Computed values

* InGaZnO₄ (amorphous, low density, 5.53 g/cm³), O atom (bonded to 1 In and 2 Ga; to 1 In and 3 Ga without the defect; 3.57 Å from the defect) at interstitial H (charge -1; as H on metal; nearest metals In at 1.9 Å, In at 2.3 Å, Ga at 3.2 Å, In at 3.2 Å and In at 3.3 Å): LAK on r2SCAN geometries (remark: such values missed their lab check; a learned potential made the glass; usually not the lowest form at this charge; the sign means little, as η is near 1) C_Q(¹⁷O) 3.75 MHz